Simulation summary

Compound  Case  Theory  Remark  Arrhenius activation energy of the surface reaction starting from the adsorbed state at 400 °C [eV]  log10 of the first-order rate constant for reaction of the adsorbed species, in s⁻¹, at 400 °C  log10 kr (reverse reaction, kr in s⁻¹) at 400 °C  log10 of the reaction probability at 400 °C
methylated amorphous SiO2 with 2.8 Si-CH3/nm² and 1.4 OH/nm² (model of SiOCH)  reaction [C2H3O2]* + MoCl5 → Cl* + [C2H3O2]MoCl4 at a full inhibitor layer of acetic acid (bound by AcOH + OH* → C2H3O2* + H2O; 0.7 per nm²), 1.45 nm² slab cell, gas phase at 10 Pa  transition-state theory on rev-vdW-DF2//r²SCAN+rVV10  not checked against measurements; from a constrained structure, not a true saddle; one patch of a glass that a learned potential made; the slab may have a lower form; with estimated vibrations  1.08  3.7  6.5  -10.5